harmonic transition-state theory on RPBE//rev-vdW-DF2 predicts that the reaction (CH3)2NNH2* → N(CH3)2* + NH2* on W(110) has a log10 of the forward rate constant in s⁻¹ (200 °C) of 10.9, a log10 of the forward rate constant in s⁻¹ (300 °C) of 11.3, a log10 of the forward rate constant in s⁻¹ (400 °C) of 11.7, a log10 of the backward rate constant in s⁻¹ (300 °C, per site at unit coverages) of -9.9 and a log10 of the reaction probability per collision from the gas (300 °C) of -1.0.

hybrid DFT (HSE06) gives a threefold-coordinated Ga atom with one dangling bond and three N neighbours, near the interface between Si3N4 and GaN(1-100) (0.7 Å into the GaN from interface 1, total charge 0, reaction: Ga• + H2 → Ga-H + H) (remark: one path at one site in one model; the end was held apart, and is no minimum; not checked against measurements) an energy of the final state relative to the neutral dangling bond alone and H2 in the gas of 1.74 eV.

r2SCAN+rVV10 predicts that one Nb atom on free-standing monolayer 1T-PtS2 with one S vacancy in the upper face (where it lands from above) (remark: this method missed its lab check) has a height above the sheet's mid-plane of 1.24 Å.

hybrid DFT (HSE06) predicts that w-Al0.67Sc0.33N:In with In at 16.7% of cation sites (zero stress, one Al24Sc16In8N48 special quasirandom structure (SQS), single-domain) (remark: not checked against measurements) has an elastic constant C11 of 288 GPa, an elastic constant C12 of 141 GPa, an elastic constant C13 of 126 GPa, an elastic constant C33 of 209 GPa and an elastic constant C44 of 90 GPa.